Simulation summary

Task: estimate the PET-OMat-S (machine-learned potential) result for Zr4SnGe (space group Imma).
Answer: volume 22 Å³/atom

Q: What does PBEsol give for Ti3Nb3C4N2 (space group No. 99)?
A: The ΔE_f is -1.1 eV per atom.

Q: What does PET-MAD-S 1.6 (machine-learned potential) give for the lithium tin sulfide Li2SnS3 (space group No. 44) (remark: without LO-TO splitting)?
A: The top zone-centre optical mode is 387 cm-1.

Q: What does r²SCAN give for the Ta-Nb-V compound TaNb2V2 (space group No. 8)?
A: The density of electronic states g(E) within roughly 0.4 eV on either side of the Fermi level is 1.437 states/eV per atom, the highest Γ-point phonon frequency of the simulation cell is 211.8 cm-1 and the alloy formation enthalpy from the I4/m parent compounds TaNb4 and TaV4 is 45.69 meV per atom.

Task: estimate the PET-OMat-S (machine-learned potential) result for the Pt-Li compound Pt5Li (space group No. 123) (remark: without LO-TO splitting).
Answer: top zone-centre optical mode 398 cm-1

Q: What does r²SCAN give for the cesium strontium cadmium chloride Cs2SrCdCl6 (space group No. 225) (+1.6% biaxial strain in the (110) plane)?
A: The density is 3.411 g/cm³, the average distance from each atom to its closest neighbor is 2.888 Å, the minimum first-shell coordination distance d_min of Cs is 3.803 Å, the longest center-to-vertex distance in the Cs coordination polyhedron is 3.928 Å and the strain perpendicular to the (110) plane is -1.433 %.

Task: estimate the HSEsol result for Sr2Cr3As2O2 (space group No. 119) (-3% biaxial strain in the (001) plane, other dimensions held).
Answer: calculated E_gap 0.0 eV

Q: What does HSE06 give for the Y-Hf-Ru compound YHfRu2 (space group No. 123)?
A: The volume is 18 Å³/atom.

Task: estimate the r²SCAN result for FeSi-type RuSi (space group P213).
Answer: lowest ω_opt(Γ) (< 0 if imaginary) 165.4 cm-1

Task: estimate the AM05 result for the yttrium indium aluminum nitride YIn2AlN4 (space group No. 82) (remark: doubtful: it includes the strain energy of another functional's geometry).
Answer: ΔE_f -0.8 eV per atom

Task: estimate the vdW-DF3-opt1 result for the Cu-Ir compound Cu2Ir (space group No. 63) (remark: doubtful: it includes the strain energy of another functional's geometry).
Answer: ΔE_f 0.1 eV per atom

Q: What does AM05+U give for the gadolinium scandium oxide Gd3ScO (space group No. 221) (at 4.5 GPa) (remark: not the ground state)?
A: The volume is 22 Å³/atom.